According to DFT (r2SCAN), a (11-20) film of Hf3TiP4 (thickness ≈ 7 Å, As substituted for the outermost P) has a workfunction of 4.13 eV.

At the DFT (r2SCAN) level, KAlS2 [C2/c] shows a CBM effective mass of 0.35 m_0.

According to HISS, the (100) surface of Si7C [I-42m] (5.2 Å film) has a calculated energy gap of 0.54 eV.

At the DFT (PBEsol) level, Nb5Ru3 [P4/mmm] shows a volume per atom of 16.0 Å^3/atom.